Compound & Space group & System & Theory & Remark & Result \\
\hline
InGa2AlO6 & C2/c & (010) surface, 9.0 Å film & PBEsol & - & electron affinity (EA) 5.38 eV \\
(010)-oriented SnAgAu$_{4}$ surface & #12 & 13.2 Å film & PBEsol & doubtful & DOS within ~0.2 eV of E$_{F}$ 0.246 states/eV per atom \\
HgZn2S3 & R3m & - & SevenNet-0 (machine-learned potential) & - & average volume per atom 22.3 Å^3/atom \\
Ga$_{2}$Ti$_{6}$C & #189 & neutral C antisite on the Ga site (C$_{\mathrm{Ga}}$), 27-atom cell & PBEsol & - & DOS within ~0.4 eV of E$_{F}$ 0.947 states/eV per atom \\